Calculated properties

bare W(110), tricarbonyl(cycloheptatriene)molybdenum adsorbed on a full inhibitor layer of butylphosphonic acid (bound by BuPO3H2 → PC4H10O3* + ½ H2; 5.4 per nm²), 1.48 nm² cell
functional: transition-state theory on optB88-vdW//r²SCAN+rVV10
remark: not checked against measurements; with estimated vibrations
Arrhenius desorption activation energy of the intact molecule at 250 °C: 0.69 eV
log10 of the rate coefficient for molecular desorption in s⁻¹ at 150 °C: 9.6
log10 of the rate coefficient for molecular desorption in s⁻¹ at 250 °C: 11.3
log10 of the rate coefficient for molecular desorption in s⁻¹ at 350 °C: 12.3

clean Ru(0001), bis(ethylcyclopentadienyl)ruthenium adsorbed on a full inhibitor layer of benzoic acid (bound by PhCOOH → C7H5O2* + ½ H2; 1.9 per nm²), 1.57 nm² periodic slab model
functional: transition-state theory on rev-vdW-DF2//r²SCAN+rVV10
remark: not checked against measurements; with estimated vibrations
Arrhenius desorption activation energy of the intact molecule at 250 °C: 0.72 eV
log10 of the rate coefficient for molecular desorption in s⁻¹ at 150 °C: 9.6
log10 of the rate coefficient for molecular desorption in s⁻¹ at 250 °C: 11.3
log10 of the rate coefficient for molecular desorption in s⁻¹ at 350 °C: 12.4

amorphous HfO$_2$ with 6.7 OH/nm², H2O adsorbed on a full inhibitor layer of 2,2,6,6-tetramethyl-3,5-heptanedione (enol) (bound by Hthd + OH* → C11H19O2* + H2O; 1.7 per nm²), 1.19 nm² periodic slab model
functional: transition-state theory on ωB97M-V//r²SCAN+rVV10
remark: r2SCAN+rVV10 missed its lab check on layers' densities and losses; one patch of a glass that a learned potential made
Arrhenius desorption activation energy of the intact molecule at 250 °C: 1.06 eV
log10 of the rate coefficient for molecular desorption in s⁻¹ at 150 °C: 4.2
log10 of the rate coefficient for molecular desorption in s⁻¹ at 250 °C: 6.6
log10 of the rate coefficient for molecular desorption in s⁻¹ at 350 °C: 8.3
log10 of the rate coefficient for molecular desorption in s⁻¹ at 450 °C: 9.4

alpha-cristobalite SiO$_2$(101) with a surface Cl concentration of 4.9 atoms nm⁻², RuO4 adsorbed, 1.63 nm² periodic slab model
functional: transition-state theory on r²SCAN+rVV10
remark: not checked against measurements
Arrhenius desorption activation energy of the intact molecule at 250 °C: 0.29 eV
log10 of the pre-exponential for desorption of the adsorbed molecule without reaction, in s⁻¹, at 250 °C: 15.1
log10 of the rate coefficient for molecular desorption in s⁻¹ at 150 °C: 11.7
log10 of the rate coefficient for molecular desorption in s⁻¹ at 250 °C: 12.4
log10 of the rate coefficient for molecular desorption in s⁻¹ at 350 °C: 12.8
log10 of the rate coefficient for molecular desorption in s⁻¹ at 450 °C: 13.1

wurtzite-type CoO(0001) surface with a bridging OH coverage of 5.7 nm⁻² (model of the native oxide of Co), tricarbonyl(trimethylenemethane)ruthenium adsorbed on a full inhibitor layer of butylphosphonic acid (bound by BuPO3H2 → PC4H10O3* + H*; 2.8 per nm²), less one molecule per cell,, 1.40 nm² periodic slab model
functional: transition-state theory on rev-vdW-DF2//r²SCAN+rVV10
remark: not checked against measurements; this method nearly closes the oxide's gap; with estimated vibrations
Arrhenius desorption activation energy of the intact molecule at 250 °C: 0.72 eV
log10 of the rate coefficient for molecular desorption in s⁻¹ at 150 °C: 8.9
log10 of the rate coefficient for molecular desorption in s⁻¹ at 250 °C: 10.6
log10 of the rate coefficient for molecular desorption in s⁻¹ at 350 °C: 11.7

bare Cu(111), bis(hexafluoroacetylacetonato)copper adsorbed on a full inhibitor layer of aniline (bound by aniline → C6H6N* + ½ H2; 5.4 per nm²), less one molecule per cell,, 1.48 nm² cell
functional: transition-state theory on r²SCAN+rVV10
remark: not checked against measurements; crowded by its periodic images; with estimated vibrations
Arrhenius desorption activation energy of the intact molecule at 250 °C: 0.85 eV
log10 of the pre-exponential for desorption of the adsorbed molecule without reaction, in s⁻¹, at 250 °C: 18.8
log10 of the rate coefficient for molecular desorption in s⁻¹ at 150 °C: 8.6
log10 of the rate coefficient for molecular desorption in s⁻¹ at 250 °C: 10.6
log10 of the rate coefficient for molecular desorption in s⁻¹ at 350 °C: 11.9

clean TiN (100) facet, bis(ethylcyclopentadienyl)ruthenium adsorbed on a full inhibitor layer of methanesulfonic acid (bound by MeSO3H → CH3SO3* + ½ H2; 5.6 per nm²), 1.78 nm² periodic slab model
functional: transition-state theory on r²SCAN+rVV10
remark: not checked against measurements; with estimated vibrations
Arrhenius desorption activation energy of the intact molecule at 250 °C: 0.56 eV
log10 of the pre-exponential for desorption of the adsorbed molecule without reaction, in s⁻¹, at 250 °C: 18.2
log10 of the rate coefficient for molecular desorption in s⁻¹ at 150 °C: 11.5
log10 of the rate coefficient for molecular desorption in s⁻¹ at 250 °C: 12.8